1. monoclinic bis(hydrazine)manganese(II) chloride (space group C2/m, No. 12), neutral Vac_Cl, simulation box of 45 atoms: PBEsol total spin magnetic moment of the cell 14 μB, maximum site-projected spin moment 4.300 μB
2. Sc2SSe2 (space group Immm), As substituting for Se, 10% As: LDA (remark: doubtful: the moment doesn't fit the electron count, so bands are partly filled on this k-mesh) total spin magnetic moment of the cell 0.737 μB, maximum site-projected spin moment 0.370 μB